| Compound | Symmetry | Theory | Density of states within about 0.2 eV of the Fermi level [states/eV per atom] | Mean Fermi velocity [10⁵ m/s] |
|---|---|---|---|---|
| bcc Sn | Im-3m | r²SCAN | 0.558 | 15.41 |